We ran r2SCAN on a-ZrO2 with a ReSi overlayer (remark: a learned potential made the glass; this method failed a lab check: effective work function on HfO₂) and found that its Φ_m,eff is 4.04 eV.
We ran r²SCAN+rVV10 with HSE06 band edges on InSe (0001) [P-6m2] with a CsICl2 (11-20) overlayer and found that its valence band step from the substrate to the film is -0.817 eV and its conduction band step from the substrate to the film is 1.29 eV.